formula & case & method & remark & result \\
\hline
the aqueous cleavage of the Si-H bond of SiH(SiH3)F-H (a cluster model of silicon) by HF2⁻ & 3 further explicit waters, etchant at 1 mol/L, associative path & LC-ωPBE-D3(BJ)/SMD//B3LYP-D4 & this method missed its lab check & G_rel of the reactant complex (RC) at 25 °C, with the infinitely separated reactants set to zero 24.2 kJ mol⁻¹; free energy of the adduct intermediate relative to the isolated reactants at 25 °C 11.3 kJ mol⁻¹; Gibbs energy of the second transition state relative to the separated reactants (Si-O forms, Si-H breaks and H transfer, 25 °C) 57.5 kJ/mol; Gibbs free energy of the product complex relative to the separated reactants at 25 °C -82.2 kJ mol⁻¹ \\
breaking of the Si-N bond in a cluster model of SiCN, Si(OH)3-NHSi(CH3)3, by HF with H3O⁺ participation in the aqueous phase & associative reaction path, 1 M etchant as a preformed complex, 3 added explicit waters & LC-ωPBE-D3(BJ)/SMD//B3LYP-D4 & this method missed its lab check & G_rel of the reactant complex (RC) at 25 °C, with the infinitely separated reactants set to zero -8.7 kJ mol⁻¹; G(TS1) − G(separated reactants) for Si–F formation at 25 °C 10.5 kJ mol⁻¹; free energy of the adduct intermediate relative to the isolated reactants at 25 °C -39.5 kJ mol⁻¹; G(TS2) − G(separated reactants) for the Si–N bond-breaking step at 25 °C 0.8 kJ mol⁻¹; Gibbs free energy of the product complex relative to the separated reactants at 25 °C -86.5 kJ mol⁻¹ \\
the aqueous cleavage of the Hf-O bond of Hf(OSiH3)2(OH)-OSiH3 (a cluster model of a silicate of Hf) by HCl & 3 further explicit waters, etchant at 1 mol/L, its parts already together, a path on which the metal first binds the new group & ωB97M-V/C-PCM//B3LYP-D4 & this method missed its lab check; includes the metal's uptake of water; the metal may hold too few waters; forms with a further bridge, which can be much lower, were left out & G_rel of the reactant complex (RC) at 25 °C, with the infinitely separated reactants set to zero -101.5 kJ mol⁻¹; G(TS1) − G(separated reactants) for Hf–Cl formation at 25 °C -66.5 kJ mol⁻¹; G_rel of the 1st intermediate (intact bond, new metal-bound group other than H2O, T = 25 °C, referenced to separated reactants) -111.0 kJ mol⁻¹; G(TS2, 2 H transfers) − G(separated reactants) at 25 °C -64.8 kJ mol⁻¹; G_rel of intermediate 2 after coordination of a new non-water ligand to the metal and before bond cleavage (25 °C, reference: separated reactants) -72.6 kJ mol⁻¹; ΔG‡ for Hf-O bond cleavage via TS3 measured from the separated reactants at 25 °C -50.8 kJ mol⁻¹ \\
breaking of the Si-O bond in a cluster model of SiGe, SiH2(GeH3)-OH, by HF with H3O⁺ participation in the aqueous phase & associative reaction path, 1 M etchant as a preformed complex, 3 added explicit waters & PBE0-D3(BJ)/SMD//B3LYP-D4 & this method missed its lab check & G_rel of the reactant complex (RC) at 25 °C, with the infinitely separated reactants set to zero 23.0 kJ mol⁻¹; Gibbs free energy of the first transition state (Si-F bond formation and 3 H transfers) relative to the separated reactants at 25 °C 46.9 kJ mol⁻¹; free energy of the adduct intermediate relative to the isolated reactants at 25 °C 11.0 kJ mol⁻¹; Gibbs free energy of the product complex relative to the separated reactants at 25 °C 4.0 kJ mol⁻¹ \\
aqueous-phase reaction of Si(OH)3-OH with H3PO4 and H3O⁺ that breaks the Si–O bond & associative reaction path, 1 M etchant as a preformed complex, 3 added explicit waters & r²SCAN-D4/SMD//B3LYP-D4 & this method missed its lab check & G_rel of the reactant complex (RC) at 25 °C, with the infinitely separated reactants set to zero 17.6 kJ mol⁻¹; G(TS1) − G(separated reactants) for Si–O formation at 25 °C 50.7 kJ mol⁻¹; G(TS2) − G(separated reactants) for the Si–O bond-breaking step at 25 °C 54.2 kJ mol⁻¹; Gibbs free energy of the product complex relative to the separated reactants at 25 °C 17.6 kJ mol⁻¹ \\
Si-N bond-breaking reaction in wet etching of silicon nitride by aqueous H3PO4 plus H3O⁺ (cluster model Si(NH2)3-N(SiH3)2) & associative reaction path, 1 M etchant as a preformed complex, 3 added explicit waters & LC-ωPBE-D3(BJ)/SMD//B3LYP-D4 & this method missed its lab check & G_rel of the reactant complex (RC) at 25 °C, with the infinitely separated reactants set to zero -33.0 kJ mol⁻¹; G(TS1) − G(separated reactants) for Si–O formation at 25 °C -17.3 kJ mol⁻¹; G_rel of intermediate 2 (adduct, 25 °C, reference: reactants at infinite separation) -82.2 kJ mol⁻¹; ΔG(TS3, Si–O formation) vs. separated reactants at 25 °C -75.5 kJ mol⁻¹ \\
GeH2(OH)-SiH3 + OH⁻ + N(CH3)4⁺ reaction (aqueous, Ge-Si cleavage, SiGe cluster model) & associative reaction path, 1 M etchant as a preformed complex, 3 added explicit waters & LC-ωPBE-D3(BJ)/SMD//B3LYP-D4 & this method missed its lab check & G_rel of the reactant complex (RC) at 25 °C, with the infinitely separated reactants set to zero 5.8 kJ mol⁻¹; first transition-state free energy with respect to infinitely separated reactants (germanium–oxygen bond formation and hydrogen transfer, 25 °C) 33.6 kJ mol⁻¹; ΔG(INT1, adduct) at 25 °C relative to separated reactants 31.6 kJ mol⁻¹; G(TS2) − G(separated reactants) for the Ge–Si bond-breaking step at 25 °C 98.7 kJ mol⁻¹; relative Gibbs energy ΔG of INT2 (bond cleaved, incoming group bound to the central atom, 25 °C, separated reactants as zero) 79.7 kJ mol⁻¹; ΔG‡ for H transfer via TS3 measured from the separated reactants at 25 °C 89.4 kJ mol⁻¹ \\
aqueous cleavage of the B-O bond of B(OH)F-OSi(OH)3 (a cluster model of borosilicate glass) by F⁻ with NH4⁺ & associative reaction path, 1 M etchant as a preformed complex, 3 added explicit waters & r²SCAN-D4/SMD//B3LYP-D4 & this method missed its lab check & G_rel of the reactant complex (RC) at 25 °C, with the infinitely separated reactants set to zero 2.5 kJ mol⁻¹; ΔG(INT1, adduct) at 25 °C relative to separated reactants -31.5 kJ mol⁻¹; G_rel of intermediate 2 (adduct, 25 °C, reference: reactants at infinite separation) 19.4 kJ mol⁻¹; Gibbs free energy of the product complex relative to the separated reactants at 25 °C -22.3 kJ mol⁻¹ \\